Computed values

gaseous PhSH⁺, doublet, cation of: benzenethiol / ωB97X-D3(BJ) / Hirshfeld charge on the SH group 0.41 e / Hirshfeld charge on the C atom that bears no H 0.03 e / least positive Hirshfeld charge on one CH group 0.09 e / most positive Hirshfeld charge on one CH group 0.16 e / Hirshfeld spin population on the SH group 0.42 / Hirshfeld spin population on the C atom that bears no H 0.13